When MoPt3SSe4Te3 in Pm is calculated with DFT (LDA), the N(E) within ~0.4 eV of EF is 0.616 states/eV per atom.
When ordered Hf0.25Ti0.75N in C2/m is calculated with PW91, the N(E) within ~0.2 eV of EF is 0.423 states/eV per atom.
We ran DFT (LDA) on Al substituting for Si in willemite-II Si3N4 in I-43d (8.33% Al) and found that its total spin moment ms of the cell is 1 Bohr magnetons and its maximum local spin moment is 0.098 Bohr magnetons.
We ran DFT-HSE06 on a sheet of HgTiO2Cl2 (remark: doubtful) and found that its ionization potential is 8.58 eV.